Computed values

DD-PBE0 on HSE06 geometries run on wurtzite AlN, complex of silicon substituting for aluminum and an aluminum vacancy, charge +1, spin 3/2, about C1 symmetry, nucleus: Al with 4 N at 1.87 to 1.92 Å, 5.05 Å from the atom with the most spin (remark: the ground state is unsure; the isotropic part lacks core polarization) finished: ²⁷Al isotropic hyperfine coupling constant = -10.1 MHz, ²⁷Al anisotropic hyperfine constant b (A∥ = a + 2b) = 0.41 MHz